PET-MAD-S 1.6 (machine-learned potential) gives a two-dimensional (2D) nanosheet of Ge1 Se4 Sn2 Te2 an energy of mixing from Sn2GeSe6 and Sn2GeTe6 as such sheets of 13.37 meV/atom.